First-principles data

vdW-DF-cx predicts that InGaAlBP4 (space group Cm) (remark: doubtful: it includes the strain energy of another functional's geometry) has an energy of mixing from Ga2AlBP4 and In2AlBP4 in the Cm structure of 5.116 meV/atom.